Within r2SCAN+rVV10, Na3Ba2PaS6 in C2/m is found to have an average QTAIM charge of Na of 0.87 e, an average QTAIM charge of Ba of 1.46 e, an average QTAIM charge of Pa of 2.36 e and an average QTAIM charge of S of -1.31 e. Within r2SCAN, Na2PdO3 in C2/m is found to have an average QTAIM charge of Na of 0.86 e, an average QTAIM charge of Pd of 1.42 e and an average QTAIM charge of O of -1.05 e. HfTi3O8 in P-1 was studied in r2SCAN, where its average QTAIM charge of Hf equals 2.72 e, its average QTAIM charge of Ti equals 2.35 e and its average QTAIM charge of O equals -1.22 e. Ho(OH)2Cl in P21/m was studied in r2SCAN+rVV10, where its average QTAIM charge of Ho equals 2.25 e, its average QTAIM charge of O equals -1.33 e, its average QTAIM charge of H equals 0.59 e and its average QTAIM charge of Cl equals -0.77 e. Sc2ZrIr2 in P-3m1 was studied in r2SCAN, where its average QTAIM charge of Sc equals 1.55 e, its average QTAIM charge of Zr equals 1.60 e and its average QTAIM charge of Ir equals -2.35 e. Within r2SCAN, KBiZn4O7 in P63mc is found to have an average QTAIM charge of K of 0.87 e, an average QTAIM charge of Bi of 2.59 e, an average QTAIM charge of Zn of 1.30 e and an average QTAIM charge of O of -1.24 e. BaAgGa2Al in I-4m2 was studied in r2SCAN, where its average QTAIM charge of Ba equals 1.21 e, its average QTAIM charge of Ag equals -0.53 e, its average QTAIM charge of Ga equals -0.73 e and its average QTAIM charge of Al equals 0.78 e. Within r2SCAN, MnFe2NiN in P4/mmm is found to have an average QTAIM charge of Mn of 0.82 e, an average QTAIM charge of Fe of 0.62 e, an average QTAIM charge of Ni of -0.47 e and an average QTAIM charge of N of -1.60 e. Sc6IrSe2 in P-62m was studied in r2SCAN, where its average QTAIM charge of Sc equals 1.24 e, its average QTAIM charge of Ir equals -3.80 e and its average QTAIM charge of Se equals -1.82 e. Ba3Te2S in Immm was studied in r2SCAN+rVV10, where its average QTAIM charge of Ba equals 1.43 e, its average QTAIM charge of Te equals -1.40 e and its average QTAIM charge of S equals -1.49 e. NbRh3Al2 in P4/mmm was studied in r2SCAN, where its average QTAIM charge of Nb equals 1.12 e, its average QTAIM charge of Rh equals -1.76 e and its average QTAIM charge of Al equals 2.08 e. Within r2SCAN, Y3Pd7Au2 in R-3m is found to have an average QTAIM charge of Y of 1.77 e, an average QTAIM charge of Pd of -0.59 e and an average QTAIM charge of Au of -0.59 e. Within r2SCAN, LaCeO2Te in I4mm is found to have an average QTAIM charge of La of 2.01 e, an average QTAIM charge of Ce of 1.99 e, an average QTAIM charge of O of -1.35 e and an average QTAIM charge of Te of -1.31 e. Ta2Nb3Mo3 in Immm was studied in r2SCAN, where its average QTAIM charge of Ta equals 0.13 e, its average QTAIM charge of Nb equals 0.52 e and its average QTAIM charge of Mo equals -0.61 e. PrCuCd in P-62m was studied in r2SCAN, where its average QTAIM charge of Pr equals 1.36 e, its average QTAIM charge of Cu equals -0.87 e and its average QTAIM charge of Cd equals -0.49 e. Within r2SCAN+U, LaFeGe2O7 in P21/c is found to have an average QTAIM charge of La of 2.27 e, an average QTAIM charge of Fe of 1.95 e, an average QTAIM charge of Ge of 2.47 e and an average QTAIM charge of O of -1.31 e. Ca6(Te2O6)(TeO3)2Br4 in C2/m was studied in r2SCAN, where its average QTAIM charge of Ca equals 1.64 e, its average QTAIM charge of Te equals 2.29 e, its average QTAIM charge of Br equals -0.80 e and its average QTAIM charge of O equals -1.32 e. CaMg4Ag5 in P4/mmm was studied in r2SCAN, where its average QTAIM charge of Ca equals 1.32 e, its average QTAIM charge of Mg equals 1.54 e and its average QTAIM charge of Ag equals -1.50 e. Within r2SCAN+rVV10, Ca4AgN in Cmcm is found to have an average QTAIM charge of Ca of 1.22 e, an average QTAIM charge of Ag of -2.79 e and an average QTAIM charge of N of -2.10 e. Sr2Sc2(B2O5)(BO3)2 in P-1 was studied in r2SCAN, where its average QTAIM charge of Sr equals 1.67 e, its average QTAIM charge of Sc equals 2.18 e, its average QTAIM charge of B equals 2.42 e and its average QTAIM charge of O equals -1.58 e. Hf5NbRu6 in Immm was studied in r2SCAN, where its average QTAIM charge of Hf equals 1.57 e, its average QTAIM charge of Nb equals 1.14 e and its average QTAIM charge of Ru equals -1.50 e. SrPdAg2In in Imm2 was studied in r2SCAN, where its average QTAIM charge of Sr equals 1.41 e, its average QTAIM charge of Pd equals -0.88 e, its average QTAIM charge of Ag equals -0.42 e and its average QTAIM charge of In equals 0.30 e. Tl2GaNp3O12 in P-1 was studied in r2SCAN+U, where its average QTAIM charge of Tl equals 0.84 e, its average QTAIM charge of Ga equals 2.07 e, its average QTAIM charge of Np equals 2.91 e and its average QTAIM charge of O equals -1.04 e. Within r2SCAN+rVV10, La6SiP2S3 in C2/m is found to have an average QTAIM charge of La of 1.64 e, an average QTAIM charge of Si of -1.85 e, an average QTAIM charge of P of -1.80 e and an average QTAIM charge of S of -1.46 e. Within r2SCAN, FePt3 in C2/m is found to have an average QTAIM charge of Fe of 0.90 e and an average QTAIM charge of Pt of -0.30 e. Li5Mg7 in C2/m was studied in r2SCAN, where its average QTAIM charge of Li equals 0.84 e and its average QTAIM charge of Mg equals -0.60 e. Within r2SCAN, Ti2NiZn3 in P6/mmm is found to have an average QTAIM charge of Ti of 1.24 e, an average QTAIM charge of Ni of -0.80 e and an average QTAIM charge of Zn of -0.56 e. Within r2SCAN+rVV10, K2Ag2HfTe4 in C222 is found to have an average QTAIM charge of K of 0.83 e, an average QTAIM charge of Ag of 0.01 e, an average QTAIM charge of Hf of 1.71 e and an average QTAIM charge of Te of -0.85 e. Within r2SCAN+rVV10, C18H26N6O10 in P-1 is found to have an average QTAIM charge of C of 0.63 e, an average QTAIM charge of H of 0.24 e, an average QTAIM charge of O of -1.24 e and an average QTAIM charge of N of -0.87 e. Within r2SCAN, TiAuZn6 in P4/mmm is found to have an average QTAIM charge of Ti of 1.17 e, an average QTAIM charge of Au of -0.93 e and an average QTAIM charge of Zn of -0.04 e. Within r2SCAN, CaAl3Ge in I4mm is found to have an average QTAIM charge of Ca of 1.38 e, an average QTAIM charge of Al of 0.33 e and an average QTAIM charge of Ge of -2.37 e. D03 Fe3Co in Fm-3m was studied in r2SCAN, where its average QTAIM charge of Fe equals 0.09 e and its average QTAIM charge of Co equals -0.26 e.